According to r2SCAN with semicore states, an O atom (bonded to 3 In and 1 Zn at 1.99 to 2.38 Å) in non-crystalline In-Zn oxide of metal composition In:Zn = 1:1 (pristine structure from quench run 7) (remark: such values missed their lab check; a learned potential made the glass; the sign means little, as η is near 1) has a quadrupole coupling C_Q of ¹⁷O of 2.04 MHz. At the HSE06 on r2SCAN geometries level, an O atom (bonded to 2 In and 2 Zn; 3.81 Å from the defect) (the higher in coupling of 2 such) at an O vacancy (charge +2; the missing O was bonded to 1 In, 1 Ga and 1 Zn; nearest metals Zn at 1.8 Å, Ga at 2.0 Å, In at 2.6 Å, In at 3.3 Å and In at 3.4 Å) in amorphous indium gallium zinc oxide with an atomic ratio of In:Ga:Zn = 3:1:2 (remark: such values missed their lab check; a learned potential made the glass; the structure isn't a minimum in HSE06) shows a quadrupole coupling C_Q of ¹⁷O of -2.58 MHz. According to DFT (PBEsol), layered hexagonal AlN, held flat, with Hf substituted on 6.25% of cation sites and 2.08% of cation sites left vacant for charge compensation (lattice-matched in plane to wurtzite (0001), biaxially strained by 0%, one SQS supercell (Al44Hf3N48)) (remark: not checked against measurements) has an energy relative to the wurtzite film of 316.8 meV per formula unit. According to hybrid DFT (HSE06), the (Va_{La} + N_{O}) complex in rhombohedral perovskite LAO (minimum-energy configuration at every charge state) (remark: rough, as the host's stress is far from linear; its two charges lie on unlike sites or axes; not checked against measurements) has a pressure coefficient of the transition level's height above the valence band (+1/-3) of 0 meV/GPa and a pressure coefficient of the transition level's depth below the conduction band (+1/-3) of -9 meV/GPa. At the r2SCAN-D4//ωB97X-D3(BJ) level, the gas-phase dissociation NbF4(OtBu) → NbF4 + OtBu (remark: not checked against measurements) shows a bond dissociation energy at 0 K of 4.13 eV. At the DFT (r2SCAN) level, the 48 Ga atoms in non-crystalline In-Ga oxide of metal composition In:Ga = 1:2 (pristine structure from quench run 7) (remark: not checked against measurements; a learned potential made the glass) shows a mean initial-state Ga 1s binding-energy shift (of the 31 bonded to 4 O, relative to the mean of all) of 0.00 eV, a mean initial-state Ga 1s binding-energy shift (of the 14 bonded to 5 O, relative to the mean of all) of 0.01 eV and a mean initial-state Ga 1s binding-energy shift (of the 3 bonded to 6 O, relative to the mean of all) of -0.09 eV. At the r2SCAN+rVV10//rev-vdW-DF2 level, Ru(Me-amd)2(CO)2 adsorbed on Ru(0001) precovered with 12.6 Si per nm² (1.59 nm² cell, Me-amd: N,N'-dimethylacetamidinate) (remark: the same calculation in rev-vdW-DF2 missed its lab check on clean surfaces; the surface itself rearranges; an adsorbed state may be short-lived; the layer has a lower arrangement that the search missed; the search may have missed a lower arrangement of the layer; the clean surface was searched harder than the layer; it binds differently on the clean surface) shows a change in adsorption energy from the clean surface (positive if weaker) of 4.52 eV. At the DFT (r2SCAN) level, an O atom (bonded to 1 In and 2 Ga; 3.30 Å from the defect) at an O vacancy (charge 0; the missing O was bonded to 1 In and 2 Ga; nearest metals Ga at 1.6 Å, Ga at 1.6 Å, In at 2.9 Å, Ga at 3.1 Å and Zn at 3.1 Å) in amorphous indium gallium zinc oxide with an atomic ratio of In:Ga:Zn = 1:2:1 (remark: not checked against measurements; a learned potential made the glass; with the core hole its sign may differ) shows an initial-state O 1s binding-energy shift (relative to its element's mean in the defect-free film) of -0.20 eV and an initial-state O 1s binding-energy shift (relative to the same atom without the defect) of -0.12 eV. At the rev-vdW-DF2 level, a 3-atom Ru cluster on Si(111), with one CH3 on each top Si atom (lowest form found, unreacted with the surface) (remark: the same calculation in r2SCAN+rVV10 missed its lab check; may include a change of the surface itself; an atom lies within the surface; the lowest form lies wholly beneath the top layer; the flat form isn't level) shows an energy per atom relative to the bulk metal of 1.26 eV and a binding energy per atom against free atoms (positive if bound) of 5.90 eV. At the DFT (PBEsol) level, a single Mg adatom on the Au(111) surface (remark: the same calculation in r2SCAN+rVV10 missed its lab check on barriers) shows a hopping diffusion barrier in the easiest direction of 0.057 eV and a barrier for exchange with a surface atom of 0.787 eV. According to RPBE ΔSCF on r2SCAN+rVV10 geometries, a surface Ti atom (bonded to 8 Si, and to N of the adsorbate; 0.1 Å above the adsorbate-free surface's top heavy atom) beside intact adsorbed MeNH2 on clean C54 TiSi2(001) surface (surface concentration Γ = 0.64 nm⁻²) (remark: its lab check passed, but had no case like this; the thin slab distorts; the surface is metastable, as it has a lower form) has a core-level Ti 2p3/2 binding-energy shift (relative to the substrate's own line) of 0.61 eV. According to HSE06 on r2SCAN geometries, an O atom (bonded to 1 In, 1 Ga and 1 Zn; 2.79 Å from the defect) at an O vacancy holding one H (charge +1; as H on metal; the missing O was bonded to 1 Ga and 3 Zn; nearest metals Ga at 1.8 Å, Zn at 2.1 Å, Zn at 2.4 Å, Zn at 2.5 Å and In at 3.2 Å) in amorphous indium gallium zinc oxide with an atomic ratio of In:Ga:Zn = 3:2:1 (remark: such values missed their lab check; a learned potential made the glass) has a quadrupole coupling C_Q of ¹⁷O of 3.89 MHz. According to r2SCAN+rVV10, the band of the antisymmetric Si-C stretch of CH3 bonded to Si (mixed with the rock of CH3 bonded to Si; 2 modes per cell) at the reacting site after the step N-H* + SiMe3(NMe2) → N-SiMe3* + HNMe2 on AlN(10-10), with one NH2 on each top Al and one H on each top N (0.9 nm² cell) (remark: the product may have lower forms) has a harmonic wavenumber of the band's lowest mode of 672 cm-1 and a harmonic wavenumber of the band's highest mode of 689 cm-1. At the HISS level, Pb on Zr's site in monoclinic ZrO2 [P21/c] (net spin 0 μB at charge 0 and 1 μB at charge -1) (remark: one charge is never the lowest (negative U); the host also self-traps holes; such values missed their lab check) shows a vertical emission energy if radiative (hole capture at charge -1) of 2.62 eV and a vertical photoionization energy (hole release from charge 0) of 5.18 eV. According to ωB97X-D3(BJ), the post-reaction complex for the gas-phase ligand metathesis WOF4 + SiH2I2 → WOF3I + SiH2FI (spin multiplicity 1) has a Si-F distance (bond that the reaction forms) of 1.64 Å and a Si-F Mayer bond order (bond that the reaction forms) of 0.91. According to rev-vdW-DF2, the reaction Si2H6* → 2 SiH3* on Ru/Si-terminated CsCl-type RuSi(110) precovered with 7.2 Cl per nm² (0.97 nm² cell) (remark: this method missed its lab check on clean surfaces' barriers; the surface itself rearranges; the layer rearranges into a higher form than its reference, and a lower one may exist) has an activation barrier from the adsorbed reactant of 0.69 eV, a reverse activation barrier from the separately adsorbed products of 0.62 eV and an energy of the transition state less that on the clean surface, both relative to the gas of 0.78 eV. According to CCSD(T)//ωB97X-D3(BJ), the reaction of MoOCl4 with HBr to form MoOBrCl3 and HCl in the gas phase (remark: the same calculation in ωB97M-V missed its lab check on activation energies; its basis overbinds saddles with such heavy atoms, so the barrier is probably too low) has an activation enthalpy at 298 K (from separated reactants, singlet path) of 32.7 kJ/mol. According to HSE06 (partly with r2SCAN force constants) + T-matrix and Boltzmann transport, a Co_{Ge} center in zinc-blende GeSi [F-43m] (modeled as ordered, uncharged defects at 1E20/cm³, 1 unpaired e⁻ each) (remark: the same calculation in r2SCAN missed its lab check; leaves out scattering by the defect's spin or reorientation; rough, as its electronic state depends on the k-points; the real, disordered material conducts heat much less well) has a lattice thermal conductivity at 300 K (with only the defect's mass change) of 125 W/(m K) and a lattice thermal conductivity at 300 K (with only the defect's force-constant change) of 32.0 W/(m K). At the ωB97M-V/SMD//B3LYP-D4 level, the second transition state in the aqueous cleavage of the Si-C bond of SiF3-CH2F (a cluster model of a low-k film, as made or after a plasma) by water (3 further explicit waters, in pure water, associative path; at this point: Si-C breaks and H transfer) shows a Si-C Wiberg bond order (bond to the leaving group) of 0.37, an intrinsic atomic orbital charge on the central Si of 1.98 e and an intrinsic atomic orbital charge on the leaving C of -0.33 e. At the RPBE level, S diffusion along the coincidence interface of Rh(111) with N-terminated wurtzite AlN(000-1) (matched at 4:3 surface cells, rotated by 30°, AlN strained by -0.1% and -0.1%) (remark: the same calculation in r2SCAN missed its lab check; an idealized interface; may depend on the cell's width) shows an energy of the pair of substitutional S and a vacancy on Rh sites above the most stable state of S there of 0.06 eV. According to r2SCAN+rVV10, CaTiO3 (perovskite, 8 f.u.) with 1 La-for-Ca and 1 Li-for-Ca substitutions (min-energy config. found, stress = 0, SG Pm) (remark: not checked against measurements) has a share of O in the valence band edge of 0.95 and a share of Ti in the conduction band edge of 0.95. At the DFT (r2SCAN) level, P21/c HfO2 with 6.25% of the cations replaced by Y, charge-balanced by O vacancies at 1.56% site concentration (epitaxial constraint: polar phase (111), biaxial strain +1%, orientation of lowest energy for this phase, 1 SQS, Hf30Y2O63) (remark: not checked against measurements) shows an energy relative to the polar Pca21 film of 28.7 meV per formula unit. At the transition-state theory on RPBE//r2SCAN+rVV10 level, the reaction SiHMe3 → SiMe3* + H* (dissociative adsorption) on bare Cu(111) (0.88 nm² cell) (remark: r2SCAN+rVV10 missed its lab check on barriers) shows a log10 of the rate of crossing the barrier in s⁻¹ (from the gas at 1 Torr, per free site, 100 °C) of -9.2, a log10 of the rate of crossing the barrier in s⁻¹ (from the gas at 1 Torr, per free site, 200 °C) of -7.0, a log10 of the rate of crossing the barrier in s⁻¹ (from the gas at 1 Torr, per free site, 300 °C) of -5.6 and a log10 of the rate of crossing the barrier in s⁻¹ (from the gas at 1 Torr, per free site, 400 °C) of -4.5. According to PBEsol ΔSCF on r2SCAN+rVV10 geometries, a W atom (bonded to 5 Cl, and to Co and 2 Si of the surface) of intact adsorbed WCl5 on (111)-oriented CoSi2 with a bare surface ending in the atomic planes Si, Co, Si (surface concentration Γ = 0.91 nm⁻²) (remark: not checked against measurements; may be in another magnetic state; at best metastable, as a reacted form is lower; less sure for a transition metal in a compound) has a core-level W 4f7/2 binding-energy shift (relative to W bonded to 6 F in gaseous WF6, after adding the adsorbate-free surface's work function) of -7.96 eV.